Computed values

compound	symmetry	system	functional	remark	highest optical phonon frequency at Γ [cm^-1]
Ge2 Si3 Sn1	P3m1	-	DFT-LDA	without LO-TO splitting	458
rock-salt zirconium nitride	-	-	rev-vdW-DF2	without LO-TO splitting	493
Ge1 Se1 Sn1 Te1	Pmm2	+1.5% (001) biaxial strain	PET-MAD-S 1.6 (machine-learned potential)	without LO-TO splitting	166
Co7 Fe3 Mn2	Fmmm	-	PET-OMat-S (machine-learned potential)	without LO-TO splitting	284